1. α-Bi$_{2}$O$_{5}$Se in Aem2, no. 39: HSE06 hybrid DFT calculated band-gap energy 4.22 eV
2. GaBr3 in P21/c: r2SCAN0 calculated band-gap energy 5.74 eV